According to r2SCAN+rVV10, SrSe (#160) has an electron effective mass of 0.56 mₑ.

At the r2SCAN+rVV10 level, TaTe2 (#160) shows a Pugh ratio (K/G) of 1.43, a longitudinal sound velocity v_L of 2.82 km/s, a transverse sound velocity of 1.70 km/s, a mean sound velocity v_m of 1.88 km/s, a T_Debye of 185 K and a minimum lattice thermal conductivity of 0.38 W/(m·K).

According to r²SCAN, CsRb2Al3F12 (R-3m) has a calculated direct band gap of 7.39 eV.

According to r2SCAN+U, Ni2CoO5B ludwigite has a number of electrons in occupied 2p states per O atom of 5.1 and an oxygen 2p band centre (filled states only, valence band top at zero) of -4.14 eV.

At the r²SCAN level, PdBiSe (#156) shows a mean atomic volume of 23.1 Å3/atom.

According to r²SCAN, CoMgSc4 (#216) has a minimum scandium–cobalt bond distance d_min of 2.58 Å, a smallest magnesium–magnesium separation d_min of 2.90 Å and a minimum scandium–magnesium bond distance d_min of 3.04 Å.

According to r²SCAN, Hf3ZrPt2 (P4mm) has a mean atomic volume of 19.4 Å3/atom.

According to HSE06, USrTl2Se4 (#10) has a calculated E_gap of 1.49 eV.

In the lab, Ce3Si2S8Br (C2/c) shows a density of 4.087 g/cm³ (monoclinic, single crystal, X-ray density). At the r²SCAN level, Ce3Si2S8Br (#15) shows a D_calc of 4.01 g/cc.

At the r²SCAN level, In2Pt3Ba (#191) shows an ε″ (interband, 3 eV) of 5.4 and an ε″ (interband, 5 eV) of 6.8.

At the r²SCAN level, Mg2Pd6BAs (P-1) shows a DOS at E_F of 0.34 per eV per atom.

According to r²SCAN, WNbTaTi (#216) (remark: metallic, and in good metals electrons carry most of the heat) has a Pugh ratio (K/G) of 3.77, a longitudinal sound velocity v_L of 4.61 km/s, a transverse sound velocity of 2.04 km/s, a mean sound velocity v_m of 2.30 km/s, a T_Debye of 266 K and a minimum lattice thermal conductivity of 0.73 W/(m·K).

According to r2SCAN+rVV10, ZnY6Te5 (#12) has a (ρλ)_max (worst transport axis) of 30.7 ×10⁻¹⁶ Ω m².

At the r2SCAN+rVV10 level, La3AsSe6 (Cmc21) shows a formation energy of -1.74 eV per atom.

According to HSE06, CdSiAsP (#24) has a calculated direct band gap of 1.85 eV and a calculated band gap including spin-orbit coupling of 1.83 eV.

At the r2SCAN+U level, VMgTl2F6 (#225) shows a calculated E_gap of 1.90 eV.